crystal	space group	case	observed	method	remark	result
chalcopyrite GaCuTe<sub>2</sub>	I-42d	[001] axis strained uniaxially by -0.75%	GaCuTe2 (I-42d): band gap = 1.24 eV (300 K, p-type)	HSE06	-	calculated VBM–CBM gap 1.33 eV
LaCuSn	P63mc	-	-	HSE06	doubtful	cell volume per atom 25.2 A^3/atom
YSc2In3TeS5	Cm	-	-	HSE06	-	formation enthalpy -1.44 eV/atom
P<sub>2</sub>S<sub>3</sub>	P2<sub>1</sub>/c	same cell size and shape as As<sub>2</sub>S<sub>3</sub>	-	HSE06+D3(BJ)	-	calculated VBM–CBM gap 3.04 eV
InFrSe<sub>2</sub>	R-3m	-	-	HSE06	-	calculated minimum vertical band gap 1.751 eV; hole conductivity effective mass (directional harmonic mean) 0.578 mₑ
Ag<sub>2</sub>Hf	P6/mmm	-	-	PET-OMat-S (machine-learned potential)	-	incompressibility 103 GPa
SrS<sub>2</sub>	Immm	-	-	N12	-	formation enthalpy -1.22 eV/atom
Re<sub>3</sub>TaS<sub>4</sub>Se<sub>4</sub>	P3m1	-	-	r²SCAN+D3(BJ)	-	DOS within ~0.4 eV of E<sub>F</sub> 0.547 states/eV per atom; spin polarisation in the vicinity of the Fermi level 33.60 %; maximum local spin moment 0.677 μ_B
W<sub>7</sub>V	P4/mmm	-	-	r²SCAN	-	phonon contribution to the basal-plane electrical resistivity at 300 K 4.891 μΩ-cm; ρ<sub>ph</sub>(300 K) along c 5.285 μΩ-cm; dimensionless electron–phonon coupling λ<sub>el</sub>-ph 0.198; mean free path of electrons at 300 K 22.66 nm
GaRh<sub>3</sub>	Pm-3m	-	-	HSE06	-	calculated VBM–CBM gap 0.00 eV
LaN<sub>2</sub>	I4/mmm	-	-	MACE-MPA-0 (machine-learned potential)	-	cell volume per atom 14.9 A^3/atom
In<sub>2</sub>NiLaSi	Imm2	same cell size and shape as LaPdIn<sub>2</sub>Si	-	PBEsol+DMFT	-	maximum dynamically screened moment of a d shell in the paramagnetic state 0.039 μ_B; maximum short-time (τ = 0) d-shell moment 0.975 μ_B; quasiparticle mass enhancement factor m*/m<sub>b</sub> 1.140
Cs3VO4	I-42m	-	-	PBEsol	without LO-TO splitting	highest optical phonon frequency at Γ 806 cm^-1
Ru<sub>4</sub>Ca<sub>2</sub>Sr<sub>2</sub>SiGe<sub>3</sub>	I4mm	-	-	vdW-DF3-opt2	-	formation enthalpy -0.54 eV/atom
Sn2Ge2SSe3	R3m	-	-	HSE06	-	formation enthalpy -0.27 eV/atom
AlHf<sub>2</sub>C	R-3m	-	-	AM05	-	cell volume per atom 16.2 A^3/atom